Computed values

RPBE//rev-vdW-DF2 predicts that the reaction Ru(C2H5)(Cp)* → Ru(Cp)* + C2H5* on Ru(10-11) (remark: the barrier may be far too high, as the path may not begin at the reactant's lowest pose) has an energy barrier for the surface reaction from the adsorbed initial state of 0.34 eV.
RPBE//rev-vdW-DF2 gives the dissociation of adsorbed MoO2 into adsorbed MoO and O on Mo(321) an energy barrier for the surface reaction from the adsorbed initial state of 0.90 eV.